H₂O(ads) → OH(ads) + H(ads) on CoSi₂(111) (Si termination, O precoverage 10.8 nm⁻²), 1.12 nm² cell | RPBE//rev-vdW-DF2 (remark: the layer has a lower arrangement that the search missed; the barrier may be too high, as the path starts above the reactants' lowest state; the surface itself rearranges; counts from the reactant's rearranged layer; the top may be too high, as its layer is in a higher form than the reactant's; may include a further rebuilding of the surface) | energy of the transition state relative to the gas-phase reactant: 1.35 eV | energy of the transition state less that on the clean surface, both relative to the gas: 0.90 eV
reaction Rh(C2H4)2(Cp)* → Rh(C2H4)2* + (Cp)* on Rh(111) precovered with 12.7 H per nm², 1.57 nm² cell | optB88-vdW//rev-vdW-DF2 (remark: the same calculation in rev-vdW-DF2 missed its lab check on clean surfaces' barriers; any barrier to entering the layer is left out; DFT didn't follow the whole path; the saddle is mainly another motion than the bond's breaking) | energy of the transition state relative to the gas-phase reactant: -0.59 eV